Computed values

Calculations on Sr3HfTi2Pt6 in Cmmm with PET-OMat-S (machine-learned potential) yield a polycrystalline shear wave velocity of 1.693 km/s and a Debye temperature (elastic) of 205.8 K. With PET-MAD-S 1.6 (machine-learned potential), we obtain for ordered Zr0.75Ti0.25Si in Cm a polycrystalline shear wave velocity of 4.077 km/s and a Debye temperature (elastic) of 522.5 K. With HSE06, we obtain for C2 V1 W1 in Pmm2 a polycrystalline shear wave velocity of 4.313 km/s and a Debye temperature (elastic) of 669.7 K. With PBEsol, we obtain for ordered In0.2Ga0.4Al0.4As in R3m a polycrystalline shear wave velocity of 2.800 km/s and a Debye temperature (elastic) of 322.3 K. With PBEsol, we obtain for Be1 Te2 Zn1 in Pmc21 a polycrystalline shear wave velocity of 2.360 km/s and a Debye temperature (elastic) of 267.8 K. Calculations on ScNiPdIn in F-43m with PBEsol yield a polycrystalline shear wave velocity of 2.347 km/s and a Debye temperature (elastic) of 311.6 K. Calculations on Ca2GeO4 (calcium orthogermanate) in Pbam with PBEsol yield a polycrystalline shear wave velocity of 4.165 km/s and a Debye temperature (elastic) of 607.4 K. Calculations on F1 H2 Li3 in Immm with PBEsol yield a polycrystalline shear wave velocity of 5.554 km/s and a Debye temperature (elastic) of 905.5 K. Calculations on ordered Ge0.2Si0.8C in I-4 with PBEsol yield a polycrystalline shear wave velocity of 6.839 km/s and a Debye temperature (elastic) of 1019 K. With r2SCAN, we obtain for Al1 Bi2 O6 Sc1 in R3 a polycrystalline shear wave velocity of 2.727 km/s and a Debye temperature (elastic) of 390.8 K. Calculations on Ca1 Ga2 S2 Te2 in C2 with PBEsol yield a polycrystalline shear wave velocity of 1.820 km/s and a Debye temperature (elastic) of 199.1 K. Calculations on ordered GaTa0.5Nb0.5O4 in Cm with PBEsol yield a polycrystalline shear wave velocity of 3.281 km/s and a Debye temperature (elastic) of 473.4 K. With r2SCAN, we obtain for Be1 Hg1 S2 in R3m a polycrystalline shear wave velocity of 2.248 km/s and a Debye temperature (elastic) of 277.4 K. Calculations on Al3P2As in P-4m2 with PBEsol yield a polycrystalline shear wave velocity of 3.921 km/s and a Debye temperature (elastic) of 469.2 K. Calculations on TaRuIrAl in Pmmm with r2SCAN yield a polycrystalline shear wave velocity of 2.786 km/s and a Debye temperature (elastic) of 378.1 K. Calculations on Cd2Si2P3As in C2 with PBEsol yield a polycrystalline shear wave velocity of 2.972 km/s and a Debye temperature (elastic) of 354.8 K. With LDA, we obtain for ordered LaSb0.25As0.75 in Pm-3m a polycrystalline shear wave velocity of 2.502 km/s and a Debye temperature (elastic) of 269.0 K. Calculations on TiCo5 in P-62m with PBEsol yield a polycrystalline shear wave velocity of 3.314 km/s and a Debye temperature (elastic) of 497.8 K. With PBEsol, we obtain for Cd1 Te3 Zn2 in Cmc21 a polycrystalline shear wave velocity of 1.828 km/s and a Debye temperature (elastic) of 196.2 K. Calculations on ordered In0.5Al0.5BP2 in Pmm2 with LDA yield a polycrystalline shear wave velocity of 4.282 km/s and a Debye temperature (elastic) of 559.0 K. With HSE06, we obtain for Ba2MgCd3Sb4 in C222 a polycrystalline shear wave velocity of 1.551 km/s and a Debye temperature (elastic) of 164.7 K. With MACE-MPA-0 (machine-learned potential), we obtain for Sn4PbGeSi2 in Cm a polycrystalline shear wave velocity of 1.647 km/s and a Debye temperature (elastic) of 177.5 K. With PET-MAD-S 1.6 (machine-learned potential), we obtain for Au4 Ba2 Ga1 In2 Zn1 in C222 a polycrystalline shear wave velocity of 1.328 km/s and a Debye temperature (elastic) of 153.1 K. With r2SCAN, we obtain for Cd1 Na1 Se2 Tl1 in C2/m a polycrystalline shear wave velocity of 1.400 km/s and a Debye temperature (elastic) of 152.0 K.